DFT results

| compound | symmetry | functional | remark | enthalpy of mixing ΔH_mix from the Cm end members Ag4Au4Al and Cu4Ag4Al [meV/atom] |
|---|---|---|---|---|
| monoclinic Cu3Ag4AuAl | Cm, no. 8 | LDA | doubtful: it includes the strain energy of another functional's geometry | -1.971 |
| Cu2Ag4Au2Al | Cm | LDA | doubtful: it includes the strain energy of another functional's geometry | -6.963 |